DFT results

Within r2SCAN+rVV10, a Pbcn ZrO2 (100) slab in vacuum (6 cation layers) (5.0 × 5.6 × 5.2 Å cell setting, bare surfaces, lateral lattice parameters relaxed, areas from the unrelaxed slab) (remark: not checked against measurements; the Pbcn crystal isn't quite a minimum; the film left that phase as it relaxed, and what it became depends on the search) is found to have an avg. cation Bader charge, cation layer no. 1 from higher-vacuum-level surface of 2.61 e, an avg. cation Bader charge, cation layer no. 2 from higher-vacuum-level surface of 2.66 e, an avg. cation Bader charge, cation layer no. 3 from higher-vacuum-level surface of 2.68 e, an avg. cation Bader charge, cation layer no. 4 from higher-vacuum-level surface of 2.68 e, an avg. cation Bader charge, cation layer no. 5 from higher-vacuum-level surface of 2.67 e and an avg. cation Bader charge, cation layer no. 6 from higher-vacuum-level surface of 2.58 e.